{"compound": "monoclinic MgZnAlO5B", "space_group": "#10", "system": "(100) slab", "method": "r2SCAN meta-GGA", "remark": "may be polar", "surface energy [J/m²]": 1.79}